{"formula": "(110)-oriented tetragonal BaAg5In surface", "sg": "I-4m2, tetragonal", "xc": "r2SCAN", "E_surf [J/m²]": 0.68}
{"formula": "(201)-oriented orthorhombic Bi3GeSe6 surface", "sg": "Cmc2_1, orthorhombic", "xc": "r2SCAN+rVV10", "remark": "perhaps lowered by a distortion", "E_surf [J/m²]": 0.30}
{"formula": "(11-1)-oriented monoclinic RbNbSBr4 surface", "sg": "C2, monoclinic", "xc": "r2SCAN", "E_surf [J/m²]": 0.09}
{"formula": "(221)-oriented L12 Pd3Sn surface", "xc": "LDA", "E_surf [J/m²]": 1.75}